Computed values

* trigonal Sr3Mg2Ag2As4 [P-3m1]: DFT-LDA (remark: doubtful: it includes the strain energy of another functional's geometry) formation energy -0.9 eV atom⁻¹
* Pt4BSi [C2/m]: HSE06 hybrid DFT formation energy -0.6 eV atom⁻¹
* tetragonal Ag2AlGaTe4 [I-4]: PBEsol+D3 (remark: doubtful: it includes the strain energy of another functional's geometry) formation energy -0.2 eV atom⁻¹
* MoCr2Ge [Ama2]: vdW-DF2 (remark: doubtful: it includes the strain energy of another functional's geometry) formation energy 0.2 eV atom⁻¹